First-principles data

Compound, System, Functional, Remark, d_avg of the bonds involved in the stretching mode [Å]
hydroxylated (101) face of α-cristobalite SiO₂ with 4.9 OH nm⁻² present as single silanols, "band of the Si-O stretch of OH bonded to Si (one mode per cell) at the reacting site after the step O-HfCl(OH)2* + H2O → O-Hf(OH)3* + HCl (earlier: HfCl4 binds at O-H and loses Cl as HCl, then H2O replaces the grafted group's Cl with OH, releasing HCl (twice)), cell area 1.6 nm²", PBEsol, the product may have lower forms, 1.624